GGA-PBEsol gives Fe substituting for Ni (next to 6 Pt and 3 Y) in YPtNi (P31m) (1 in 9) a lattice constant a of 6.807 Å, a lattice constant c of 3.832 Å, a mean distance from the doped site to its 9 nearest neighbours of 2.616 Å and a change in volume per atom of 0.343 %.